{"compound": "(11-20) ZrMoN2 surface", "space_group": "No. 187", "system": "film thickness 7.4 Å", "method": "PBEsol", "density of states N(E) averaged over approximately EF ± 0.2 eV [states/eV per atom]": 0.607}
{"compound": "Hf2Sn2TeS3Se4", "system": "freestanding sheet", "method": "HSE06", "ionization potential (IP) [eV]": 6.39}
{"compound": "AlB2-type YB2", "method": "PBE", "density of states N(E) averaged over approximately EF ± 0.2 eV [states/eV per atom]": 0.317, "average band velocity magnitude at EF [10⁵ m/s]": 6.140}
{"compound": "MgZnO2", "space_group": "P3m1", "system": "neutral O vacancy (next to 3 Mg and 1 Zn), 36-atom cell, from the pure elements", "method": "MACE-MPA-0 (machine-learned potential)", "defect formation energy [eV]": 5.90}
{"compound": "Pb3Si3N8", "space_group": "C2", "system": "S substituting for N (site 1 of 4), 6.25% S", "method": "r2SCAN", "remark": "doubtful", "density of states N(E) averaged over approximately EF ± 0.4 eV [states/eV per atom]": 0.111}
{"compound": "(110) Li2PtSb surface", "space_group": "No. 216", "system": "film thickness 4.5 Å", "method": "PBE", "E_vac − EF [eV]": 3.67}
{"compound": "BaSr2P2O8", "space_group": "No. 166", "method": "PBE", "a [Å]": 5.517, "lattice parameter c [Å]": 20.49}
{"compound": "(100) Na3Sn surface", "space_group": "No. 139", "system": "film thickness 4.8 Å", "method": "PET-OMAD-S (machine-learned potential)", "surface energy σ [J m-2]": 0.27}
{"compound": "cubic BAs", "system": "point defect Te(As), x_Te = 6.25%", "method": "r2SCAN", "a [Å]": 4.817, "average bond length at the dopant site (4 nearest neighbors) [Å]": 2.237, "volume change per atom [%]": 1.904}
{"compound": "1T-SnS2", "system": "freestanding sheet, number of layers: 1", "method": "r2SCAN+rVV10", "hole effective mass (harmonic mean over directions) [m_0]": 0.452}
{"compound": "(0001) InAl3 surface", "space_group": "No. 194", "system": "film thickness 5.1 Å", "method": "RPBE", "remark": "doubtful", "density of states N(E) averaged over approximately EF ± 0.2 eV [states/eV per atom]": 0.506}
{"compound": "(010) Sn2STe surface", "space_group": "No. 8", "system": "film thickness 6.4 Å", "method": "PBE", "electron affinity χ [eV]": 4.08}
{"compound": "orthorhombic tridymite (SiO2)", "space_group": "No. 20", "system": "neutral point defect v(Si), 36-atom simulation cell", "method": "PBE", "total spin magnetic moment of the cell [μB]": 2, "largest single-site spin moment (m_max) [μB]": 0.869}
{"compound": "Ti2Ni2GeSi", "space_group": "No. 31", "method": "PBEsol", "formation energy per atom [eV/atom]": -0.83}
{"compound": "Cd6SeS2Te3", "space_group": "P31m", "method": "PBE", "Hill shear modulus [GPa]": 13.85, "VRH-averaged elastic modulus E [GPa]": 37.40, "ω_max(Γ) of the simulation cell [cm⁻¹]": 245.2, "VRH Poisson's ratio": 0.350, "longitudinal wave speed cL in a polycrystal [km s⁻¹]": 3.396, "polycrystalline transverse sound velocity [km s⁻¹]": 1.630}
{"compound": "Mo2CoPtSi8", "space_group": "No. 10", "method": "PBEsol", "theoretical band-gap energy [eV]": 0.00}
{"compound": "(100) CaPd2Ge2 surface", "space_group": "No. 139", "system": "film thickness 6.5 Å", "method": "PBE", "average distance from each atom to its closest neighbor [Å]": 2.606, "film thickness measured between the outermost atomic centers [Å]": 4.625, "minimum distance between any two atoms [Å]": 2.443}
{"compound": "(11-20) Ga3AsSb2 surface", "space_group": "No. 156", "system": "film thickness 6.4 Å", "method": "r2SCAN+D4", "theoretical minimum vertical band gap [eV]": 0.739}
{"compound": "Ru2Al3", "space_group": "No. 139", "method": "PBE", "density of states N(E) averaged over approximately EF ± 0.4 eV [states/eV per atom]": 0.326}
{"compound": "CoAuGe2", "space_group": "Pmn21", "system": "(100) surface, 7.3 Å film", "method": "PBE", "E_vac − EF [eV]": 4.50}
{"compound": "(100) t-HfO2 surface", "system": "film thickness 8.9 Å", "method": "PBE", "surface energy σ [J m-2]": 1.64}
{"compound": "InAlPSb", "space_group": "No. 160", "system": "point defect As(P), 1-in-7 replacement", "method": "PBE+D3", "density of states N(E) averaged over approximately EF ± 0.4 eV [states/eV per atom]": 0.097}
{"compound": "(11-20) Pb2SSe surface", "space_group": "No. 166", "system": "film thickness 8.6 Å", "method": "PBE", "electron affinity χ [eV]": 3.41}
{"compound": "Mo2Se3Te", "space_group": "No. 156", "system": "neutral point defect Mo(Se) (site 1 of 3), 24-atom supercell, referenced to the pure elements", "method": "rev-vdW-DF2", "defect formation energy [eV]": 5.07}
{"compound": "Ta2W2Mo", "space_group": "Fmm2", "system": "(010) surface, 9.1 Å film", "method": "PBE", "remark": "doubtful: it includes the strain energy of another functional's geometry", "surface energy σ [J m-2]": 2.78}
{"compound": "Hf2N2S", "space_group": "No. 164", "system": "point defect C(N), x_C = 8.33%", "method": "PBE", "remark": "doubtful: the moment doesn't fit the electron count, so bands are partly filled on this k-mesh", "total spin magnetic moment of the cell [μB]": 0.504, "largest single-site spin moment (m_max) [μB]": 0.111}
{"compound": "HfTiN2", "space_group": "No. 1", "system": "neutral point defect v(Hf) (site 3 of 3), 24-atom simulation cell", "method": "PBE", "density of states N(E) averaged over approximately EF ± 0.4 eV [states/eV per atom]": 0.341}
{"compound": "(100) Al5P2As3 surface", "space_group": "No. 119", "system": "film thickness 4.0 Å", "method": "PBEsol", "average distance from each atom to its closest neighbor [Å]": 2.345, "film thickness measured between the outermost atomic centers [Å]": 2.923, "minimum distance between any two atoms [Å]": 2.293}
{"compound": "TaMoC2", "space_group": "No. 187", "system": "point defect N(C), 1-in-24 replacement", "method": "r2SCAN+rVV10", "density of states N(E) averaged over approximately EF ± 0.4 eV [states/eV per atom]": 0.454}
{"compound": "Mo2S3Se", "space_group": "P3m1", "method": "PBE+D3(BJ)", "a [Å]": 3.180, "lattice parameter c [Å]": 12.24}
{"compound": "IrGe", "space_group": "No. 62", "method": "r2SCAN+rVV10", "density of states N(E) averaged over approximately EF ± 0.2 eV [states/eV per atom]": 0.522}
{"compound": "(001) FeCo4 surface", "space_group": "No. 12", "system": "film thickness 10.5 Å", "method": "PBEsol", "average distance from each atom to its closest neighbor [Å]": 2.381, "film thickness measured between the outermost atomic centers [Å]": 9.208, "minimum distance between any two atoms [Å]": 2.351}